First-principles data

Compound	Symmetry	System	Functional	Remark	Result	experimental value
hexagonal Cu₁₂AlZnBi₂	P6̄m2, #187	-	AM05	doubtful: it includes the strain energy of another functional's geometry	formation energy 0.09 eV/atom	-
AlB2-type hafnium diboride	-	(112̄0) facet, 9.4 Å thin film	PBEsol	-	work function 4.35 eV	HfB2 (P6/mmm): work function = 3.83 eV
trigonal B₂AlAsSb₂	P3m1, #156	(112̄0) facet, 3.8 Å thin film	r2SCAN	-	ionization potential 5.30 eV	-
orthorhombic IrWO₅	Amm2, #38	-	vdW-DF2	-	density of states within about 0.4 eV of the Fermi level 0.280 states/eV per atom	-
monoclinic SnPtS₄	C2/m, #12	-	LDA	-	volume 19.7 Å³/atom	-
orthorhombic TiVSi₄	Amm2, #38	(010) facet, 7.0 Å thin film	PET-OMat-S (machine-learned potential)	-	surface energy 1.83 J/m2	-
CrMo3C2N2	P-6m2	(11-20) surface, 7.1 Å film	r2SCAN	doubtful	work function 4.03 eV	-
trigonal WMo₃N₄	P3m1, #156	-	LDA	-	lattice constant a 2.818 Å; lattice constant c 22.55 Å	-
AuBr	P42/ncm	sheet, 4 layers	MS2	-	ionization potential 5.28 eV	-
cubic VNiSi	F4̄3m, #216	neutral Ni-on-Si antisite defect, periodic cell with 24 atoms	PBEsol	-	mean outward shift of the defect site's first shell of neighbours 0.092 Å; largest shift of a host atom 0.092 Å	-
monoclinic Sc₃Al₂N₅	C2/m, #12	neutral vacant Al site, periodic cell with 30 atoms	PBEsol	doubtful	net spin moment of the cell 0.385 μB; largest spin moment on one atom 0.066 μB	-
rhombohedral Hf₄N₃	R3m, #160	(112̄0) facet, 6.4 Å thin film	PBE	-	surface energy 2.33 J/m2	-